YAlO$_3$ (No. 74)
functional: r2SCAN meta-GGA
remark: doubtful
hole effective mass (harmonic mean over directions): 1.021 m₀

MgGaAlS3Te (P1)
functional: DFT (PBEsol)
hole effective mass (harmonic mean over directions): 1.346 m₀
isotropic shear modulus μ (Hill approximation): 18.97 GPa
isotropic Young's modulus in the Voigt–Reuss–Hill (VRH) scheme: 48.83 GPa
Γ-point frequency of the computational cell's topmost phonon branch: 432.1 1/cm
Poisson's ratio (Voigt–Reuss–Hill average): 0.287
longitudinal sound speed in the polycrystalline material: 4.339 km/s

Sr$_5$Nb$_4$O$_{15}$ (No. 164)
functional: DFT (PBEsol)
hole effective mass (harmonic mean over directions): 1.396 m₀

Zr2Ni2InSb (I-42d)
functional: r2SCAN meta-GGA
remark: doubtful
hole effective mass (harmonic mean over directions): 0.744 m₀

Ba5SrS5O (Cm)
functional: r2SCAN meta-GGA
hole effective mass (harmonic mean over directions): 0.668 m₀
mixing energy relative to Ba$_5$SrO$_6$ and Ba$_5$SrS$_6$ in the C2/m structure: 61.36 meV atom⁻¹

ZrSHCl (No. 160), 2D form, N = 2 layers
functional: mBEEF
hole effective mass (harmonic mean over directions): 0.643 m₀

TaSe2H (R3m)
functional: DFT-LDA
hole effective mass (harmonic mean over directions): 1.325 m₀

Cs$_2$I$_3$BrF$_2$ (No. 107)
functional: DFT (PBEsol)
hole effective mass (harmonic mean over directions): 1.376 m₀
Γ-point frequency of the computational cell's topmost phonon branch: 304.4 1/cm
mixing energy relative to CsI$_2$F and CsBr$_2$F in the P4/mmm structure: -18.02 meV atom⁻¹

AgAuIn$_2$O$_4$ (No. 10)
functional: OFR2
hole effective mass (harmonic mean over directions): 0.536 m₀

Rb$_2$PdH$_4$ (No. 136)
functional: r2SCAN meta-GGA
remark: doubtful
hole effective mass (harmonic mean over directions): 9.014 m₀

PdPtF$_8$ (No. 44)
functional: r2SCAN meta-GGA
remark: doubtful
hole effective mass (harmonic mean over directions): 3.331 m₀

Lu$_2$NbVO$_8$ (No. 119)
functional: DFT-LDA
hole effective mass (harmonic mean over directions): 4.399 m₀

Al3PAs2 (Cmc21)
functional: DFT-LDA
hole effective mass (harmonic mean over directions): 0.339 m₀

zircon-type YAsO4 (I41/amd)
functional: DFT-LDA
hole effective mass (harmonic mean over directions): 2.617 m₀

PdSe$_6$I$_2$ (No. 2)
functional: DFT-LDA
hole effective mass (harmonic mean over directions): 1.051 m₀

LuYO$_4$ (No. 8)
functional: DFT (PBEsol)
remark: doubtful
hole effective mass (harmonic mean over directions): 2.095 m₀

CaZnSbH (No. 166)
functional: r2SCAN meta-GGA
hole effective mass (harmonic mean over directions): 0.180 m₀

In$_3$Al$_2$P$_4$Sb (No. 160)
functional: mBEEF
hole effective mass (harmonic mean over directions): 0.282 m₀

Be$_2$Ge$_2$PAs$_3$ (No. 5)
functional: r2SCAN+rVV10
hole effective mass (harmonic mean over directions): 0.204 m₀

Li$_2$PbGeS$_2$Se$_2$ (No. 3)
functional: DFT (PBEsol)
hole effective mass (harmonic mean over directions): 0.550 m₀

BiI$_2$Br (No. 1)
functional: r2SCAN meta-GGA
hole effective mass (harmonic mean over directions): 1.105 m₀

Rb$_2$NbO$_3$F (No. 107)
functional: r2SCAN meta-GGA
hole effective mass (harmonic mean over directions): 1.663 m₀

B$_3$AlNAs$_2$P (No. 38)
functional: HSE06 hybrid DFT
hole effective mass (harmonic mean over directions): 0.262 m₀
mixing energy relative to B$_3$AlNP$_3$ and B$_3$AlNAs$_3$ in the Amm2 structure: 35.80 meV atom⁻¹

Li$_2$Pb$_2$S$_3$ (No. 12)
functional: r2SCAN meta-GGA
hole effective mass (harmonic mean over directions): 0.662 m₀
isotropic shear modulus μ (Hill approximation): 19.26 GPa
isotropic Young's modulus in the Voigt–Reuss–Hill (VRH) scheme: 47.33 GPa
Poisson's ratio (Voigt–Reuss–Hill average): 0.229
longitudinal sound speed in the polycrystalline material: 3.185 km/s
transverse elastic wave velocity in the polycrystal: 1.889 km/s

K$_2$PdTe$_2$ (No. 71)
functional: DFT-LDA
remark: doubtful: the gap is so narrow that the bands may be inverted
hole effective mass (harmonic mean over directions): 0.425 m₀

Pb$_2$Sn$_2$SSe$_3$ (No. 99)
functional: HLE16
hole effective mass (harmonic mean over directions): 0.173 m₀

Ca$_3$Bi$_3$As$_2$PSe$_3$ (No. 8)
functional: AM05
hole effective mass (harmonic mean over directions): 0.377 m₀

Mg$_2$ZnHgSSe$_3$ (No. 6)
functional: r2SCAN meta-GGA
hole effective mass (harmonic mean over directions): 0.347 m₀

Ca3SiS (Imma)
functional: mTASK
hole effective mass (harmonic mean over directions): 0.910 m₀

BeHg$_3$S$_4$ (No. 215)
functional: r2SCAN meta-GGA
hole effective mass (harmonic mean over directions): 0.883 m₀

CsRbMg$_2$P$_2$ (No. 99)
functional: r2SCAN meta-GGA
hole effective mass (harmonic mean over directions): 0.805 m₀
mixing energy relative to CsMgP and RbMgP in the P4/nmm structure: 4.387 meV atom⁻¹

Ba$_2$AlGa$_3$Se$_8$ (No. 6)
functional: DFT (PBEsol)
hole effective mass (harmonic mean over directions): 0.778 m₀
isotropic shear modulus μ (Hill approximation): 16.43 GPa
isotropic Young's modulus in the Voigt–Reuss–Hill (VRH) scheme: 41.68 GPa
Γ-point frequency of the computational cell's topmost phonon branch: 382.5 1/cm
mixing energy relative to BaGa$_2$Se$_4$ and BaAl$_2$Se$_4$ in the Cccm structure: 0.639 meV atom⁻¹
Poisson's ratio (Voigt–Reuss–Hill average): 0.269